DFT results

Calculations on an In atom (bonded to 5 O; 3.27 Å from the defect) at an O vacancy (charge +2; the missing O was bonded to 1 In, 2 Ga and 1 Zn; nearest metals In at 2.3 Å, Zn at 2.4 Å, Ga at 2.6 Å, Ga at 2.7 Å and Ga at 3.1 Å) in amorphous multicomponent oxide with In, Ga and Zn cations in a mole ratio of 3:2:1 with r²SCAN (remark: such values missed their lab check, which had only other elements; a learned potential made the glass) yield an indium-115 quadrupolar coupling C_Q of 288 MHz and an EFG asymmetry parameter η of 0.26.

Calculations on an In atom (bonded to 6 O; 3.66 Å from the defect) at interstitial H (charge +1; as a hydroxyl; nearest metals Zn at 2.4 Å, In at 2.6 Å, In at 2.7 Å, In at 3.0 Å and In at 3.1 Å) in a-In-Zn-O (cation ratio In:Zn = 5:1) with HSE06 on r2SCAN geometries (remark: such values missed their lab check, which had only other elements; a learned potential made the glass) yield an indium-115 quadrupolar coupling C_Q of -313 MHz.

With HSE06 on r2SCAN geometries, we obtain for an In atom (bonded to 6 O; 3.50 Å from the defect) at an O vacancy holding one H (charge -1; as H on metal; the missing O was bonded to 3 In; nearest metals In at 1.7 Å, In at 2.3 Å, In at 2.5 Å, In at 3.0 Å and In at 3.0 Å) in a-In-Zn-O (cation ratio In:Zn = 2:1) (remark: such values missed their lab check, which had only other elements; a learned potential made the glass; the structure isn't a minimum in HSE06; it may ionize in a larger cell; metals trap two of the electrons, and in HSE06 such forms are almost never as stable as charge +1; the sign means little, as η is near 1) an indium-115 quadrupolar coupling C_Q of -251 MHz.

With LAK on r2SCAN geometries, we obtain for an In atom (bonded to 5 O and 1 H; to 5 O without the defect; 2.31 Å from the defect) at an O vacancy holding two H (charge 0; as two H on metals; the missing O was bonded to 2 In and 1 Ga; nearest metals In at 1.8 Å, In at 2.1 Å, Ga at 2.9 Å, In at 3.2 Å and In at 3.5 Å) in amorphous In-Ga-Zn oxide (In:Ga:Zn = 10:1:1) (remark: such values missed their lab check, which had only other elements; a learned potential made the glass) an indium-115 quadrupolar coupling C_Q of -188 MHz.

Calculations on an In atom (bonded to 6 O; 3.85 Å from the defect) at interstitial H (charge -1; as H on metal; nearest metals In at 1.8 Å, In at 2.0 Å, Ga at 3.2 Å, Zn at 3.3 Å and Ga at 3.5 Å) in amorphous multicomponent oxide with In, Ga and Zn cations in a mole ratio of 3:1:1 with LAK on r2SCAN geometries (remark: such values missed their lab check, which had only other elements; a learned potential made the glass; usually not the lowest form at this charge; the sign means little, as η is near 1) yield an indium-115 quadrupolar coupling C_Q of -151 MHz.

Calculations on an In atom (bonded to 5 O and 1 H; to 6 O without the defect; 2.08 Å from the defect) at an O vacancy holding one H (charge +1; as H on metal; the missing O was bonded to 4 In; nearest metals In at 2.1 Å, In at 2.1 Å, In at 2.4 Å, In at 2.5 Å and Ga at 3.4 Å) in a-In-Ga-O (cation ratio In:Ga = 2:1) with r²SCAN (remark: such values missed their lab check, which had only other elements; a learned potential made the glass) yield an indium-115 quadrupolar coupling C_Q of -262 MHz and an EFG asymmetry parameter η of 0.38.

Calculations on an In atom (bonded to 6 O; to 5 O without the defect; 3.21 Å from the defect) at an O vacancy (charge 0; the missing O was bonded to 3 Ga; nearest metals Ga at 1.4 Å, Ga at 1.6 Å, Ga at 2.3 Å, In at 3.2 Å and In at 3.7 Å) in a-In-Ga-O (cation ratio In:Ga = 1:2) with LAK on r2SCAN geometries (remark: such values missed their lab check, which had only other elements; a learned potential made the glass; includes a lasting rearrangement of the glass) yield an indium-115 quadrupolar coupling C_Q of -274 MHz.

Calculations on an In atom (with a share of the trapped electrons; neighbours O at 2.19, 2.21, 2.24, 2.30 and 2.42 Å; nearest metal In at 2.86 Å; 2.58 Å from the defect) at an O vacancy holding one H (charge -1; as H on metal; the missing O was bonded to 3 In; nearest metals In at 1.4 Å, In at 2.2 Å, In at 2.6 Å, In at 3.6 Å and Ga at 3.8 Å) in amorphous multicomponent oxide with In, Ga and Zn cations in a mole ratio of 4:1:1 with LAK on r2SCAN geometries (remark: such values missed their lab check, which had only other elements; a learned potential made the glass; metals trap two of the electrons, and in HSE06 such forms are almost never as stable as charge +1; includes a lasting rearrangement of the glass; the sign means little, as η is near 1) yield an indium-115 quadrupolar coupling C_Q of 232 MHz and an EFG asymmetry parameter η of 0.93.